crystal	space group	case	functional	computed direct band gap [eV]
AlBN2	R3m	-1.6% biaxial strain in the (0001) plane	HSE06@PBE	5.280
tetragonal BInN2	P-4m2, No. 115	-	mBJ	1.656